With r²SCAN, we obtain for the (010) face of calcium manganese fluoride (CaMnF6) (space group C2/m) (14.3 Å film) an EA of 6.08 eV.
Calculations on the (110) face of rutile TiO2 (9.8 Å film) with SCAN yield an EA of 6.04 eV. Measurements on TiO2 (rutile, P42/mnm) find an electron affinity of 3.9 eV (approximate).
Calculations on the (11-20) face of strontium calcium nitride (SrCa2N2) (space group P-3m1) (11.8 Å film) with r²SCAN yield an EA of 1.84 eV.
With MGGAC, we obtain for the (11-20) face of uranium lanthanum oxide (ULa2O6) (space group P-3m1) (5.9 Å film) an EA of 3.94 eV.
Calculations on the (101) face of rutile-type SiO2 (9.0 Å film) with MVS yield an EA of 1.93 eV. Experimentally, SiO2 (phase not stated) has an electron affinity of 0.9 eV.
Calculations on the (10-10) face of vanadium gallium oxide (VGaO3) (space group P63/mmc) (8.2 Å film) with HSE06 yield an EA of 3.45 eV.
With mBEEF, we obtain for a neutral vacancy on the Bi sublattice in a sheet of BiSeBr (36-atom cell) (remark: doubtful) an EA of 6.63 eV.
Calculations on a nanosheet of indium chloride (InCl3) with LDA yield an EA of 4.25 eV.
With r²SCAN+D3(BJ), we obtain for the (11-20) surface of In2Ga2AsSb3 (space group P3m1) (4.4 Å film) an EA of 3.69 eV.
With SCAN+rVV10, we obtain for a (100) film of KLiS (about 13 Å thick) an EA of 1.27 eV.
Calculations on a nanosheet of lithium thorium bromide (Li2ThBr6) (space group P-31m) (1 layer) with rVV10 yield an EA of 3.62 eV.
Calculations on the (110) face of ZnMgSi2O6 (space group C2/c) (12.9 Å film) with HSE06 yield an EA of 2.96 eV.
Calculations on the (010) face of SrHOI (space group Pnma) (6.3 Å film) with PBEsol+D3(BJ) yield an EA of 1.34 eV.
With LDA, we obtain for a nanosheet of Ge3S2I2 (space group C2/m) (1 layer) an EA of 4.36 eV.
Calculations on the (010) face of Bi2SSe2 (space group Pnma) (4.1 Å film) with r²SCAN yield an EA of 4.25 eV.
Calculations on the (010) face of HgCd4S4Se (space group Cm) (6.2 Å film) with HISS yield an EA of 3.83 eV.